First-principles data

Within r²SCAN, the (101) surface of Mg23GeN16 (P1) is found to have a surface energy of 1.32 J m⁻². The (111) surface plane of Zr2TaGa (Fm-3m, #225) was studied in r²SCAN, where its surface energy equals 1.83 J m⁻².